Simulation summary

## gas-phase dissociative ionization e⁻ + MoOCl(OiPr) → MoO(OiPr)⁺ + Cl + 2 e⁻
ωB97M-V//ωB97X-D3(BJ) results
remark: not checked against measurements
thermochemical onset at 0 K: 11.82 eV

## hydroxylated monoclinic HfO2(-111) with 2.3 terminal and 2.3 bridging OH/nm², reaction O-H* + Hf(OMe)4 → O-Hf(OMe)3* + MeOH (first ligand exchange), 1.31 nm² supercell
HSE06-D3(BJ)//r2SCAN+rVV10 results
remark: not checked against measurements
adsorption energy before reaction, E(adsorbed) − E(separated): -4.15 eV
overall reaction energy, from separated reactants to separated products: -2.62 eV
energy of the separated products relative to the separated reactants, at the best site found: -3.11 eV
reaction energy from separated reactants to adsorbed products, before desorption: -3.52 eV
E_des (product): 0.90 eV

## amorphous In-Ga-Zn oxide (In:Ga:Zn = 2:1:1), O atom (bonded to 2 In and 1 Zn; 3.16 Å from the defect) at an O vacancy holding two H (charge 0; as two H on metals; the missing O was bonded to 4 In; nearest metals In at 1.9 Å, In at 2.4 Å, In at 2.6 Å, In at 3.5 Å and In at 3.6 Å)
r²SCAN results
remark: such values missed their lab check; a learned potential made the glass; includes a lasting rearrangement of the glass
¹⁷O quadrupolar coupling constant C_Q: 4.94 MHz
electric-field-gradient (EFG) asymmetry η: 0.21

## gas-phase ion-pair dissociation e⁻ + TiCl(NH2)2 → Ti(NH2)2⁺ + Cl⁻ + e⁻
r2SCAN-D4//ωB97X-D3(BJ) results
remark: not checked against measurements
thermochemical onset at 0 K: 7.91 eV

## amorphous Ga2O3, Ga atom (bonded to 5 O; 3.38 Å from the defect) at interstitial H (charge +1; as a hydroxyl; nearest metals Ga at 2.4 Å, Ga at 2.5 Å, Ga at 2.8 Å, Ga at 3.3 Å and Ga at 3.3 Å)
r²SCAN results
remark: such values missed their lab check; a learned potential made the glass; includes a lasting rearrangement of the glass
quadrupole interaction constant C_Q of the ⁷¹Ga nucleus: -21.1 MHz
electric-field-gradient (EFG) asymmetry η: 0.12

## SiH2(NMe2)2 adsorbed on bare Ru(0001), intact molecule, surface coverage 0.99 nm^-2
r2SCAN+rVV10 results
remark: this method missed its lab check; at best metastable, as a reacted form is lower in r2SCAN+rVV10
E_slab+ads − E_slab − E_ads,free: -1.18 eV

## polar orthorhombic (Pca21) HfO2 with Mg on 3.12% of the cation sites and compensating vacancies on 1.56% of the O sites, (111) film at -3% biaxial strain, one quasi-random Hf31MgO63 cell, uniform polarization reversal through the tetragonal structure
r²SCAN results
remark: the same calculation in r2SCAN+rVV10 missed its lab check; real films switch at far lower fields
homogeneous-switching coercive field from the path's steepest slope, forward: 12.4 MV/cm
intrinsic coercive field for backward switching, from the steepest slope of the energy path: 6.9 MV/cm

## amorphous SiO2 surface with an OH density of 4.1 nm⁻², reaction O-H* + Hf(NMe2)4 → O-Hf(NMe2)3* + HNMe2 (Hf(NMe2)4 = tetrakis(dimethylamido)hafnium) at a full inhibitor layer of 2,2,6,6-tetramethyl-3,5-heptanedione (enol) (bound by Hthd + OH* → C11H19O2* + H2O; 1.4 per nm²), less one molecule per cell,, surface cell area 1.45 nm²
ωB97M-V//r2SCAN+rVV10 results
remark: not checked against measurements; one patch of a glass that a learned potential made; other bonds change too; the slab has a lower form
ΔE, separated reactants → adsorbed products: -3.90 eV
energy of the separated products relative to the separated reactants: -1.78 eV

## Cl_Si in CsCl-type RuSi(110) (Ru/Si termination, site depth 4.2 Å)
BEEF-vdW on rescaled rev-vdW-DF2 geometries results
remark: the same calculation in rev-vdW-DF2 missed its lab check on pure metals
substitutional formation energy E_f (μ_Cl from gaseous HCl minus 1/2 H2, μ_Si from bulk solid Si): 5.09 eV

## amorphous TiO2 surface with an OH density of 4.1 nm⁻², reaction C3H9Si* + H2 → C3H10Si + H* at a full inhibitor layer of (dimethylamino)trimethylsilane (bound by SiMe3(NMe2) + H* → SiC3H9* + C2H7N; 3.4 per nm²), 10 Pa gas pressure, 1.46 nm² cell
transition-state theory on HSE06-D3(BJ)//r2SCAN+rVV10 results
remark: r2SCAN+rVV10 missed its lab check on layers' densities and losses; one patch of a glass that a learned potential made; with estimated vibrations
lg(r_net / s⁻¹) per site, competing pathways excluded, T = 150 °C: -24.3
lg(r_net / s⁻¹) per site, competing pathways excluded, T = 250 °C: -19.2
lg(r_net / s⁻¹) per site, competing pathways excluded, T = 350 °C: -15.7
lg(r_net / s⁻¹) per site, competing pathways excluded, T = 450 °C: -13.2

## zinc-blende InP in F-43m, C on P's site, charge -1, Td symmetry, local vibrational mode: the only one, 3-fold degenerate
HSE06 at r2SCAN's lattice results
ω_harm (64-site cell, 1 k-point): 528 cm^-1

## W(CH3NCH2)(N(CH3)2) adsorbed on Si-terminated tetragonal WSi2(112)
optB88-vdW//rev-vdW-DF2 results
remark: the same calculation in rev-vdW-DF2 missed its lab check
formation energy (reference phases: W(s), CH4(g), NH3(g), H2(g)): 2.13 eV

## aqueous reaction Si(NH2)(OH)2-OSiH3 + H3O⁺ (acid hydrolysis of the Si-O bond, silicon oxynitride cluster model), microsolvated by 3 extra waters, 1 mol/L etchant, associative route
ωB97M-V/C-PCM//B3LYP-D4 results
remark: this method missed its lab check
ΔG of the reactant complex vs. separated reactants (25 °C): -14.0 kJ mol⁻¹
activation free energy from the separated reactants to the first transition state (Si–O bond formation) at 25 °C: -11.0 kJ mol⁻¹
ΔG for forming the first intermediate, an adduct, from the separate reactants at 25 °C: -11.2 kJ mol⁻¹
relative Gibbs energy of the adduct INT2 (25 °C, separated reactants as zero): 8.4 kJ mol⁻¹
Gibbs free energy of TS3 (H transfer) relative to the separated reactants at 25 °C: 17.3 kJ mol⁻¹
relative free energy ΔG of the adduct INT3 at 25 °C with the separated reactants as reference: 3.3 kJ mol⁻¹

## GaAs in F-43m, interstitial Cu at the As core of the 30° Shockley partial, Burgers vector 1/6⟨112⟩, line along ⟨110⟩, glide plane (111), core structure: glide set, with its core atoms paired along the line, one defect per 16.0 Å of line
r²SCAN results
distance between Cu and its closest neighboring atom at the core, charge -1: 2.29 Å
net atomic charge of Cu at the dislocation core from Löwdin population analysis, charge state -1: 0.71 e
distance from the dislocation core center to the most stable site, q = -1: 1.1 Å
excess Voronoi volume of its most stable site in the clean dislocation core, for charge state -1: 3.0 %

## wurtzite AlN with 16.7% Zn and 16.7% Hf on the cation sublattice, (0001) growth plane, +3% biaxial strain, disorder represented by a single quasi-random Al32Zn8Hf8N48 supercell
r2SCAN+rVV10 results
average Born dynamical charge of N transverse to the c axis: -2.68 e
mean Z*_∥(N), parallel to c: -2.95 e

## the gas-phase dissociative ionization e⁻ + SnMe3(dmp) → SnMe2(dmp) + CH3⁺ + 2 e⁻, dmp: 3-dimethylaminopropyl
PBE0-D3(BJ)//ωB97X-D3(BJ) results
remark: not checked against measurements
thermochemical onset at 0 K: 12.79 eV